Simulation summary

alpha-Ge, substitutional Pt dopant, at the measured lattice, charge +1, spin 1/2, about C3v symmetry, nucleus: Ge with 4 Ge at 2.45 to 2.46 Å, 6.21 Å from the atom with the most spin, mean of 3 alike by r2SCAN on HSE06 geometries (remark: sensitive to the k-mesh; the isotropic part lacks core polarization) → ⁷³Ge Fermi contact hyperfine interaction -11.1 MHz, uniaxial part (A∥ − A_iso)/2 of the Ge-73 hyperfine tensor -0.96 MHz
rutile GeO2 (P42/mnm), Tc at the Ge position, charge 0, spin 3/2, about D2h symmetry, nucleus: Ge with 6 O at 1.88 to 1.90 Å, 3.45 Å from the atom with the most spin, mean of 4 alike by DD-PBE0 on HSE06 geometries (remark: the isotropic part lacks core polarization) → ⁷³Ge Fermi contact hyperfine interaction -2.04 MHz, uniaxial part (A∥ − A_iso)/2 of the Ge-73 hyperfine tensor -0.13 MHz